* monoclinic GeSi$_{2}$N$_{4}$(0 1 0) slab (P2$_{1}$/m), 5.9 Å film: DFT-PBE E$_{vac}$ − E$_{VBM}$ 6.02 eV
* cubic BeNi(1 1 0) slab (Pm-3m), 7.3 Å film: DFT-PBEsol average nearest-neighbor distance 2.216 Å, vertical distance between the film's topmost and bottommost nuclei 5.580 Å, smallest interatomic separation 2.195 Å
* fcc nickel(0 0 1) slab, 5.2 Å film: PET-OMat-S (machine-learned potential) specific surface energy 2.46 J m-2; vs observed: Ni (Fm-3m): mean surface energy = 1.81 J/m² (solid at melting point)
* stannite copper cadmium tin selenide (I-42m), substitutional Ga on the Sn site (Ga$_{\mathrm{Sn}}$), 1 in 4: SevenNet-l3i5 (machine-learned potential) substitutional energy -0.44 eV
* monoclinic YScAl$_{4}$N$_{6}$ (Cm), substitutional C on the N site (C$_{\mathrm{N}}$) (next to 3 Al and 1 Sc), 1 in 18: PET-OMat-S (machine-learned potential) substitutional energy 4.29 eV
* monoclinic W$_{6}$Mo(1 1 0) slab (C2/m), 8.7 Å film: DFT-PBEsol average DOS within approximately ±0.2 eV of the Fermi level 0.783 states/eV per atom
* rhombohedral Y$_{2}$HfB$_{6}$ (R-3m): PET-OMAD-S (machine-learned potential) shear sound speed (polycrystalline) 4.924 km/s, θ$_{D}$ from elastic constants 722.1 K
* CdHgBr4 (C2/m), sheet, 1 layer: PBE+D3(BJ) average nearest-neighbor distance 2.813 Å, vertical distance between the top and bottom atoms 3.217 Å, unit-cell parameter a 4.029 Å, unit-cell edge length b 6.989 Å
* trigonal Ga$_{2}$AlPAs$_{2}$ (P3m1), substitutional Sn on the As site (Sn$_{\mathrm{As}}$) (next to 4 Ga), 1 in 8: AM05 (remark: doubtful: it includes the strain energy of another functional's geometry) substitutional energy 1.64 eV
* 2H-tantalum disulfide, neutral S vacancy defect (Vac$_{\mathrm{S}}$), 24-atom cell, S-rich: DFT-PBE (remark: doubtful: it includes the strain energy of another functional's geometry) defect formation enthalpy ΔH$_{f}$ 2.42 eV
* monoclinic NaLaZrTiO$_{6}$ (P2/m): PW91 (remark: doubtful) harmonic average of the effective mass of holes over crystal directions 1.569 mₑ
* wurtzite ZnTe (P63mc), (10-10) surface, 3.8 Å film: DFT-PBE average nearest-neighbor distance 2.606 Å, vertical distance between the film's topmost and bottommost nuclei 1.880 Å, smallest interatomic separation 2.606 Å
* magnesium telluride, thin film exposing the (110) face, about 12 Å thick, with Se for the outermost Te: DFT-PBEsol average nearest-neighbor distance 2.732 Å, vertical distance between the top and bottom atoms 10.39 Å, nearest-neighbor distance between a substituted site and the rest of the film 2.616 Å
* monoclinic MgCdZn$_{2}$O$_{4}$ (Pm), neutral Mg interstitial (Mg$_{\mathrm{i}}$), 32-atom cell: PBEsol+D3 calculated largest gap near E$_{F}$ 1.133 eV, calculated energy gap between occupied and unoccupied states 1.133 eV
* rhombohedral MgScAlO$_{4}$(11-20) slab (R3m), 8.1 Å film: DFT-PBE (remark: doubtful: it includes the strain energy of another functional's geometry) specific surface energy 1.21 J m-2
* rhombohedral Ga$_{4}$P$_{2}$AsSb (R3m), neutral Ga vacancy defect (Vac$_{\mathrm{Ga}}$) (next to 3 P and 1 Sb), 32-atom cell: DFT-PBE mean radial displacement of the defect's first coordination shell (positive outward) -0.181 Å, displacement d$_{max}$ of the most displaced host atom 0.492 Å
* orthorhombic HgZn$_{4}$Se$_{4}$Te(1 0 0) slab (Imm2), 4.2 Å film: AM05 E$_{vac}$ − E$_{VBM}$ 5.53 eV
* K2TlLi3I3Br3 (Cm): DFT-PBEsol shear sound speed (polycrystalline) 1.335 km/s, θ$_{D}$ from elastic constants 143.3 K
* orthorhombic HfZrTi$_{2}$N$_{2}$ (Cmmm): PET-OMat-S (machine-learned potential) G$_{Hill}$ 87.60 GPa, Hill-averaged Young's modulus 227.1 GPa, VRH Poisson's ratio 0.296, aggregate compressional wave velocity V$_{P}$ 6.267 km/s, shear sound speed (polycrystalline) 3.371 km/s, θ$_{D}$ from elastic constants 463.5 K
* Ga$_{6}$TeS$_{5}$, 2D form: PBE+D3 (remark: doubtful: it includes the strain energy of another functional's geometry) enthalpy of mixing from the two-dimensional end members GaS and GaTe of the same structure type 13.65 meV per atom
* monoclinic WMoSi$_{4}$(1 0 0) slab (C2/m), 15.7 Å film: DFT-PBEsol WF 4.53 eV
* trigonal Si$_{2}$CGe(11-20) slab (P3m1), 8.6 Å film: DFT (LDA) E$_{vac}$ − E$_{VBM}$ 4.75 eV
* monoclinic MgCd$_{2}$ZnS$_{4}$ (Pm), substitutional Cl on the S site (Cl$_{\mathrm{S}}$) (next to 3 Cd and 1 Zn), 25% Cl: DFT-r2SCAN unit-cell parameter a 7.240 Å, unit-cell edge length b 3.927 Å, c 6.655 Å, average distance from the dopant site to its 4 nearest neighbors 2.691 Å, relative change in volume per atom 1.885 %
* orthorhombic HfTiSi$_{2}$(0 1 0) slab (Pmc2$_{1}$), 15.4 Å film: DFT-PBEsol average DOS within approximately ±0.2 eV of the Fermi level 0.615 states/eV per atom
* C54 TiSi2 (Fddd), (001) surface, 8.5 Å film: DFT (LDA) (remark: doubtful: it includes the strain energy of another functional's geometry) specific surface energy 2.27 J m-2
* trigonal HfSSe (P3m1), substitutional Te on the S site (Te$_{\mathrm{S}}$) (site 3 of 3), 1 in 12: PBE+D3(BJ) unit-cell parameter a 3.674 Å, c 18.00 Å, average distance from the dopant site to its 3 nearest neighbors 2.868 Å, relative change in volume per atom 2.140 %
* orthorhombic PtNiGeSi(1 0 0) slab (Pmn2$_{1}$), 3.5 Å film: DFT-PBEsol average DOS within approximately ±0.2 eV of the Fermi level 0.640 states/eV per atom
* monoclinic Pt$_{2}$GeSi(0 1 0) slab (P2$_{1}$/m), 3.6 Å film: PET-OMat-S (machine-learned potential) specific surface energy 0.81 J m-2
* trigonal GeBi$_{3}$SbTe$_{7}$ (P3m1), neutral Bi-on-Te antisite defect (Bi$_{\mathrm{Te}}$) (site 2 of 7), 36-atom cell: r2SCAN+rVV10 (remark: doubtful: the moment doesn't fit the electron count, so bands are partly filled on this k-mesh) calculated largest gap near E$_{F}$ 0.535 eV, calculated energy gap between occupied and unoccupied states 0.000 eV
* trigonal Ga$_{5}$AlAs$_{6}$ (P3m1), substitutional In on the Ga site (In$_{\mathrm{Ga}}$) (site 3 of 5), 1 in 15: vdW-DF (remark: doubtful: it includes the strain energy of another functional's geometry) substitutional energy 0.35 eV
* Ti3Sb (Pm-3n), neutral Ti-on-Sb antisite, 32-atom cell: DFT-PBEsol average DOS within approximately ±0.4 eV of the Fermi level 1.458 states/eV per atom
* GeSiO4 (I-4): DFT-PBE calculated largest gap near E$_{F}$ 4.611 eV, calculated energy gap between occupied and unoccupied states 4.611 eV